Calculated properties

1. α-cristobalite SiO2(101) with 4.9 single silanols per nm², reaction O-SiH2(NHtBu)* + NH2 → O-SiH(NHtBu)* + NH3 (hydrogen abstraction by a radical; following O-H* + SiH2(NHtBu)2 → O-SiH2(NHtBu)* + tBuNH2; the grafted Si is bonded to one O of the surface), 1.63 nm² cell: transition-state theory on HSE06-D3(BJ)//r2SCAN+rVV10 with a ωB97M-V cluster correction (remark: not checked against measurements; depends by tenths of an eV on whether the radical is hydrogen-bonded; depends on whether the radical takes a hydrogen bond) log10 of the rate constant (s⁻¹) for reaction from the adsorbed state at 300 °C 8.6, log10 of the rate constant (s⁻¹) for reaction from the adsorbed state at 400 °C 9.3
2. α-Al2O3(0001) hydroxylated to a bridging OH coverage of 15.3 nm⁻², etch step *Al + *OH + HF(g) + H2O(g) → *Al-F + H2O(g) + H2O(g) (HF turning OH into H2O, with H2O as the proton's relay), 1.37 nm² cell: transition-state theory on rev-vdW-DF2//r2SCAN+rVV10 (remark: not checked against measurements; a lower path may exist; a surface atom is also pulled from its site; the products lie above the transition state) log10 of the rate constant (s⁻¹) from the adsorbed state at 25 °C -14.6, log10 of the rate constant (s⁻¹) from the adsorbed state at 250 °C -3.2, log10 of the rate constant (s⁻¹) from the adsorbed state at 600 °C 2.9
3. H-covered Si(100)-(2×1) at 1 ML (one H per dimer atom), reaction Si-H* + Co(iPr-amd)2 → Si-Co(iPr-amd)* + HiPr-amd (ligand exchange on a hydrogen-ended surface; iPr-amd = N,N'-diisopropylacetamidinato), 1.18 nm² cell: transition-state theory on rev-vdW-DF2//r2SCAN+rVV10 (remark: not checked against measurements; crowded by its periodic images; the products lie above the transition state) log10 of the rate constant in s⁻¹ from the adsorbed state at 100 °C 4.9, log10 of the rate constant in s⁻¹ from the adsorbed state at 200 °C 6.7, log10 of the rate constant in s⁻¹ from the adsorbed state at 300 °C 7.8, log10 of the rate constant in s⁻¹ from the adsorbed state at 400 °C 8.6
4. Si3N4(0001) (β phase) covered by NH2 at 6.0 per nm² and NH at 6.0 per nm², etch step (*N)2(*NH)Si(NH2) + HF(g) + H2O(g) → (*N)(*NH)SiF(NH2) + *NH + H2O(g) (HF breaking the Si-N back bond (to *N), with H2O as the proton's relay), 1.50 nm² cell: transition-state theory on rev-vdW-DF2//r2SCAN+rVV10 (remark: r2SCAN+rVV10 missed its lab check on barriers) log10 of the rate constant (s⁻¹) from the adsorbed state at 25 °C -27.2, log10 of the rate constant (s⁻¹) from the adsorbed state at 250 °C -10.1, log10 of the rate constant (s⁻¹) from the adsorbed state at 600 °C -0.9